Formula	Space group	System	Functional	Result
(210) LaCa3O4 surface	Pm-3m	-	r²SCAN	surface energy σ 0.89 J/m2
AlGaRu2Ge	I4mm	-	r²SCAN	calculated E_gap 0.00 eV
AlGaAuNiTh	P4/nmm	-	r²SCAN	G 42 GPa; E 115 GPa
CsTi6Ru8Os8Al8As2	P4/mmm	-	r²SCAN	G 71 GPa; E 179 GPa
GaTlO3	P63/mmc	-	HSE	atomic volume 12.2 A^3/atom
RhInO3 perovskite	-	-	r²SCAN	volumetric mass density 8.00 g/cm3; formation energy with respect to competing phases 47 meV/atom; cohesive energy per atom 4.60 eV per atom
K2HfO3	P63/mcm	-	r²SCAN	energy gain upon hole self-trapping 0.88 eV; ε_STH − ε_VBM 2.41 eV; depth of the small hole polaron state localised on oxygen 2.41 eV
Ca2HfTiO6	P21/m	-	HSE	calculated E_gap 4.53 eV
(312) NbSi2 surface	Ccce	slab: large	learned potential, on a structure that it relaxed and DFT didn't	E_ads(F) from an ML potential on its own relaxed geometry without DFT relaxation -1.46 eV
Zn2HgTe3	Imm2	H_i center	r²SCAN+rVV10, against HSE06's band edges	donor ionisation energy (E_C − E_D) 0.46 eV; acceptor level position above E_v 0.92 eV; trap depth of the deepest defect level, relative to the nearest band edge 0.46 eV; H⁺ interstitial formation energy at the valence band edge 1.16 eV
SrBaSF2	P3m1	-	r²SCAN	atomic volume 22.8 A^3/atom
Zn2CdPt	I4/mmm	-	r²SCAN	magnetization M 0.00 μB/atom